Computed values

Formula & System & Functional & Remark & Result \\
\hline
mono-H-terminated Si(111), one H per top-layer Si & etch step (*Si)GeH3 + HF(g) → *SiH + GeH3F(g) (HF breaking the last Ge-Si back bond), 1.15 nm^2 surface supercell & rev-vdW-DF2//r²SCAN+rVV10 & not checked against measurements & ΔE$_{ads}$ before reaction (negative if bound) -0.15 eV; energy of reaction between the separated reactants and the separated products 0.00 eV; reaction energy to the adsorbed products, referenced to the separated reactants, excluding desorption -0.12 eV; E$_{des}$ of the gaseous product 0.12 eV \\
amorphous SiO2 with 4.1 OH per nm² & etch step (*O)3SiF + FNO(g) → (*O)2SiF2 + *ONO (FNO breaking the Si-O back bond), at the Si that starts bonded to F at 1.58, O at 1.60, O at 1.61 and O at 1.63 Å, whose 1.60 Å bond breaks, 1.45 nm² cell & rev-vdW-DF2//r²SCAN+rVV10 & not checked against measurements; one patch of a glass that a learned potential made; one site of one small amorphous model; the reference surface relaxed to a lower form; the surface is metastable, as it has a lower form & ΔE$_{ads}$ prior to reaction (< 0 when bound) -0.44 eV; reaction energy from separated reactants to product 0.02 eV; reaction energy from separated reactants to product at the most favorable site found -1.31 eV \\